Simulation summary

CuNaBa4O6 (C2/m)
functional: MACE-MPA-0 (machine-learned potential)
remark: doubtful: the cell and its end members may not have kept one structure
Ba2NaO3–Ba2CuO3 mixing energy (Immm endmembers as reference): -86.46 meV per atom